Simulation summary

- HCl on Ru(0001) precovered with 0.25 ML O in hcp sites, (2×2) cell, molecularly adsorbed at 0.99 per nm²: vdW-DF2 (remark: at best metastable, as a reacted form is lower in r2SCAN+rVV10) shortest Cl-Ru bond length between adsorbate and surface 2.83 angstrom
- TiO₂ with an amorphous structure, reaction Ti-O + NH3 → Ti-NH2 + H-O of one molecule with one Ti-O bond, in the reaction product formed at one typical 2.02 Å bond, where the attacked Ti had 6 O ligands and the departing O bound 3 Ti at 109° and 129° to that bond: r²SCAN+rVV10 (remark: a learned potential made the glass; other bonds change too; the attacked bond doesn't fully break) QTAIM charge of the attacked Ti center 2.29 e, QTAIM charge of the leaving O atom -1.28 e, Bader charge of the nitrogen from the molecule -1.35 e, AIM charge on the hydrogen atom being transferred 0.63 e
- reactant complex of the gas-phase oxygen transfer RhCl(CO)2 + N2O → RhOCl(CO)2 + N2, in the singlet electronic state: r²SCAN-D4//ωB97X-D3(BJ) (remark: not checked against measurements) enthalpy minus the summed enthalpies of the isolated reactants, all at 298 K -64.8 kJ mol⁻¹
- hydroxylated (1̄11) face of monoclinic-phase HfO₂ bearing 2.3 terminal and 2.3 bridging OH groups per square nanometer, Mo atom (bonded to O and 4 Cl, and to O of the surface) of intact adsorbed MoOCl4, surface coverage 0.76 nm⁻²: r²SCAN ΔSCF on r²SCAN+rVV10 geometries (remark: its lab check passed, but had no case like this; partly dissociated, with a bond stretched by over 18%; its calibration, in a metal, may not carry over; a bond of the surface opens; less sure, as electrons probably drifted into a level that the hole pulls down; functionals disagree widely; less sure for a transition metal in a compound) Mo 3d5/2 XPS binding energy referred to the vacuum level of the surface before adsorption and calibrated to a single measured peak 237.76 eV